DFT results

- MgYPd5P2 in P4/mmm: r2SCAN lattice constant a 4.081 Å, lattice constant c 8.534 Å
- Hf3SnN2 in P6_3/mmc, no. 194, neutral Hf vacancy defect (3-fold site), 36-atom cell: HSE06 density of states within about 0.4 eV of the Fermi level 0.289 states/eV per atom
- Nb2NiAl3 in R-3m, no. 166: r2SCAN volume 15 Å³ per atom
- Zr4C3P in R-3m, (11-20) surface, 8.4 Å film: TASK work function 3.0 eV
- Zn3Mo2O9 in P21/m: DD-r2SCANH calculated widest gap near the Fermi level 6.223 eV, calculated gap between filled and empty levels 6.223 eV
- LaIrRhSnP(100) surface in P4/nmm, no. 129, 8.2 Å film: HSE06 calculated band gap 0.0 eV
- TaVN in Cm, no. 8: rev-vdW-DF2 volume 12 Å³ per atom
- L12 Pt3Sn in Pm-3m, Ca substituting for Sn, 1 in 8: MACE-MPA-0 (machine-learned potential) substitution energy -0.9 eV
- Pd2In in Pnma, no. 62, Ni atom occupying a Pd lattice site (site 1 of 2), 1 in 16: r2SCAN density of states within about 0.4 eV of the Fermi level 0.400 states/eV per atom
- TiAu2 in I4/mmm, (101) surface, 15.8 Å film: HISS (remark: doubtful) work function 4.8 eV
- Ta4SiSe8(001) surface in F-43m, no. 216, 5.2 Å film: rVV10 density of states within about 0.2 eV of the Fermi level 0.631 states/eV per atom
- Cu5Zn6 in Immm, no. 71: PET-OMAD-S (machine-learned potential) lowest optical phonon at the zone centre (negative if imaginary) 44.44 cm⁻¹